Simulation summary

Q: What does r2SCAN+SOC give for electrons in BaTeS2 (Imm2) (remark: The undoped crystal's own electrons and holes change the coefficient by 10 μV/K or more up to 10¹⁸ per cm³ at 900 K, and the second set's often at heavier doping and lower temperature too. Those values hang on the gap, and on giving electrons and holes the same relaxation time. r2SCAN usually makes a gap too narrow. HSE06 gives these bands a gap of 1.64 eV)?
A: The Seebeck coefficient at 600 K and a carrier concentration of 1e+18 cm⁻³ is -664 uV/K, the Seebeck coefficient at 600 K and a carrier concentration of 1e+19 cm⁻³ is -466 uV/K, the Seebeck coefficient at 600 K and a carrier concentration of 1e+20 cm⁻³ is -275 uV/K and the Seebeck coefficient at 600 K and a carrier concentration of 1e+21 cm⁻³ is -120 uV/K.